- Cu2NiAl in P4/mmm, (111) slab: DFT-r2SCAN (remark: on (111), next to Ni) r²SCAN barrier height ΔE‡ for dissociating adsorbed H2 0.02 eV, ETS(H2 dissociation, r²SCAN) -0.20 eV
- BaTiN2 in P21/c, (100) slab: DFT-r2SCAN (remark: on (100), next to Ba and N) r²SCAN barrier height ΔE‡ for dissociating adsorbed H2 0.10 eV, E_ads(dissociated H2, adjacent fragments, r2SCAN) -0.34 eV, ETS(H2 dissociation, r²SCAN) -0.02 eV
- CoNiAlSi2 in P3m1, (01-11) slab: DFT-r2SCAN (remark: on the Si side of (01−11), next to Co) r²SCAN barrier height ΔE‡ for dissociating adsorbed H2 0.25 eV, ETS(H2 dissociation, r²SCAN) -0.10 eV
- Pd2Ta5Mo2N6 in R3m, (0001) slab: DFT-r2SCAN (remark: on (0001), next to Pd) r²SCAN barrier height ΔE‡ for dissociating adsorbed H2 0.16 eV, ETS(H2 dissociation, r²SCAN) -0.12 eV, E_ads(dissociated H2, adjacent fragments, r2SCAN) -0.76 eV
- Sr2ThO4 in Pbam, (111) slab: DFT-r2SCAN (remark: on (111), next to O, Sr and Th) r²SCAN barrier height ΔE‡ for dissociating adsorbed H2 0.03 eV, ETS(H2 dissociation, r²SCAN) -0.13 eV, E_ads(dissociated H2, adjacent fragments, r2SCAN) -0.65 eV
- La5Au2Bi3Sb2 in I4/mmm, (001) slab: DFT-r2SCAN (remark: on the LaSb side of (001), next to La and Sb) r²SCAN barrier height ΔE‡ for dissociating adsorbed H2 1.04 eV, H2 dissociation barrier starting from the gas-phase molecule at the r2SCAN level 0.92 eV, ETS(H2 dissociation, r²SCAN) 0.92 eV